Computed values

With r2SCAN+rVV10, we obtain for Rb2Cu2ZrSe4 (space group C2/m) a Fermi-level DOS projected onto Cu 3d orbitals (per eV per Cu atom) of 0.067, a Fermi-level DOS projected onto Zr 4d orbitals (per eV per Zr atom) of 0.15 and a Fermi-level DOS projected onto Se 4p orbitals (per eV per Se atom) of 0.055.
With DFT-r2SCAN, we obtain for Sc₆HfIn (space group #123) a Fermi-level DOS projected onto Sc 3d orbitals (per eV per Sc atom) of 0.79, a Fermi-level DOS projected onto Hf 5d orbitals (per eV per Hf atom) of 1.30, a Fermi-level DOS projected onto In 5s orbitals (per eV per In atom) of 0.011 and a Fermi-level DOS projected onto In 5p orbitals (per eV per In atom) of 0.14.
Calculations on SrGaGe (space group #187) with DFT-r2SCAN yield a Fermi-level DOS projected onto Sr 4d orbitals (per eV per Sr atom) of 0.47, a Fermi-level DOS projected onto Ga 4s orbitals (per eV per Ga atom) of 0.052, a Fermi-level DOS projected onto Ga 4p orbitals (per eV per Ga atom) of 0.26, a Fermi-level DOS projected onto Ge 4s orbitals (per eV per Ge atom) of 0.044 and a Fermi-level DOS projected onto Ge 4p orbitals (per eV per Ge atom) of 0.17.
With DFT-r2SCAN, we obtain for BaSrPd₂In₂ (space group #164) a Fermi-level DOS projected onto Ba 5d orbitals (per eV per Ba atom) of 0.59, a Fermi-level DOS projected onto Sr 4d orbitals (per eV per Sr atom) of 0.44, a Fermi-level DOS projected onto Pd 4d orbitals (per eV per Pd atom) of 0.18, a Fermi-level DOS projected onto In 5s orbitals (per eV per In atom) of 0.052 and a Fermi-level DOS projected onto In 5p orbitals (per eV per In atom) of 0.89.
Calculations on Ni₂IrPt (space group #123) with DFT-r2SCAN yield a Fermi-level DOS projected onto Ni 3d orbitals (per eV per Ni atom) of 0.71, a Fermi-level DOS projected onto Ir 5d orbitals (per eV per Ir atom) of 0.95 and a Fermi-level DOS projected onto Pt 5d orbitals (per eV per Pt atom) of 0.44.
With DFT-r2SCAN, we obtain for Ba₃Zn₂In₃ (space group #63) a Fermi-level DOS projected onto Ba 5d orbitals (per eV per Ba atom) of 0.66, a Fermi-level DOS projected onto Zn 3d orbitals (per eV per Zn atom) of 0.008, a Fermi-level DOS projected onto In 5s orbitals (per eV per In atom) of 0.028 and a Fermi-level DOS projected onto In 5p orbitals (per eV per In atom) of 0.59.
Calculations on HfZrAl₂ (space group #123) with DFT-r2SCAN yield a Fermi-level DOS projected onto Hf 5d orbitals (per eV per Hf atom) of 0.99, a Fermi-level DOS projected onto Zr 4d orbitals (per eV per Zr atom) of 0.92 and a Fermi-level DOS projected onto Al 3p orbitals (per eV per Al atom) of 0.25.
With DFT-r2SCAN, we obtain for CoRh₂Ge₄ (space group #12) a Fermi-level DOS projected onto Co 3d orbitals (per eV per Co atom) of 0.49, a Fermi-level DOS projected onto Rh 4d orbitals (per eV per Rh atom) of 0.43, a Fermi-level DOS projected onto Ge 4s orbitals (per eV per Ge atom) of 0.030 and a Fermi-level DOS projected onto Ge 4p orbitals (per eV per Ge atom) of 0.24.
With DFT-r2SCAN, we obtain for ZrTaFe₂ (space group #123) a Fermi-level DOS projected onto Zr 4d orbitals (per eV per Zr atom) of 0.62, a Fermi-level DOS projected onto Ta 5d orbitals (per eV per Ta atom) of 0.63 and a Fermi-level DOS projected onto Fe 3d orbitals (per eV per Fe atom) of 0.51.
Calculations on Pd₃In₂Ga₂ (space group #71) with DFT-r2SCAN yield a Fermi-level DOS projected onto Pd 4d orbitals (per eV per Pd atom) of 0.20, a Fermi-level DOS projected onto In 5s orbitals (per eV per In atom) of 0.074, a Fermi-level DOS projected onto In 5p orbitals (per eV per In atom) of 0.27, a Fermi-level DOS projected onto Ga 4s orbitals (per eV per Ga atom) of 0.091 and a Fermi-level DOS projected onto Ga 4p orbitals (per eV per Ga atom) of 0.27.
Calculations on Sc8CoPd2 (space group C2/m) with DFT-r2SCAN yield a Fermi-level DOS projected onto Sc 3d orbitals (per eV per Sc atom) of 0.86, a Fermi-level DOS projected onto Co 3d orbitals (per eV per Co atom) of 0.23 and a Fermi-level DOS projected onto Pd 4d orbitals (per eV per Pd atom) of 0.12.
With DFT-r2SCAN, we obtain for Ta2WAu (space group Cmmm) a Fermi-level DOS projected onto Ta 5d orbitals (per eV per Ta atom) of 0.56, a Fermi-level DOS projected onto W 5d orbitals (per eV per W atom) of 0.38 and a Fermi-level DOS projected onto Au 5d orbitals (per eV per Au atom) of 0.14.